HSE06+D3 gives Bi2SSeCl2 [P3m1] a lattice constant a of 4.062 Å and a c-axis length of 12.45 Å. r2SCAN predicts that LaCoC2 [Cc] has a lattice constant a of 5.463 Å, a unit cell dimension b of 5.465 Å, a c-axis length of 7.403 Å, a theoretical density of 6.824 g/cm3, a mean distance to the closest neighbouring atom of 1.854 Å and a conventional unit cell angle β of 102.3 deg.